First-principles data

BEEF-vdW run on PtAl (Pm-3m), constrained to the PtCu lattice (remark: without LO-TO splitting) finished: top zone-centre optical mode = 245 cm^-1
EAM (force field) run on Ti3Mo2Cu (P4/mmm) (remark: without LO-TO splitting) finished: top zone-centre optical mode = 251 cm^-1
SevenNet-0+D3(BJ) (machine-learned potential) run on ZrAs2O6F2 (P-3m1), on the lattice of ZrP2O6F2 (remark: without LO-TO splitting) finished: top zone-centre optical mode = 1029 cm^-1
PET-MAD-S 1.6 (machine-learned potential) run on Li2Ga (Cmcm), +2% uniaxial strain along [010] (remark: without LO-TO splitting) finished: top zone-centre optical mode = 408 cm^-1
DFT-HSE06 run on AgAuIn2 (P-3m1) (remark: without LO-TO splitting) finished: top zone-centre optical mode = 150 cm^-1
PET-MAD-S 1.6 (machine-learned potential) run on ordered Li2S0.5Se0.5 (P4/mmm) (remark: without LO-TO splitting) finished: top zone-centre optical mode = 479 cm^-1
BEEF-vdW run on ordered In0.8Ga0.2As0.2Sb0.8 (Imm2) (remark: without LO-TO splitting) finished: top zone-centre optical mode = 197 cm^-1
PET-MAD-S 1.6 (machine-learned potential) run on LaZnSi (Pmmm) (remark: without LO-TO splitting) finished: top zone-centre optical mode = 353 cm^-1
DFT-r2SCAN run on Cs2TiF4Cl2 (C2/m), at a pressure of 2 GPa (remark: without LO-TO splitting) finished: top zone-centre optical mode = 590 cm^-1
DFT-PBEsol run on FeB-type MnB (Pnma), -2% biaxial strain in the (100) plane (remark: without LO-TO splitting) finished: top zone-centre optical mode = 822 cm^-1
PET-OMat-S (machine-learned potential) run on Ba2LiAuAs2 (P-6m2), +2% equibiaxial strain in (10-10), other strain components zero (remark: without LO-TO splitting) finished: top zone-centre optical mode = 317 cm^-1
DFT-PBEsol run on Mg3SnS4 (P4/mmm), +1.8% shear strain between [100] and [001] (remark: without LO-TO splitting) finished: top zone-centre optical mode = 304 cm^-1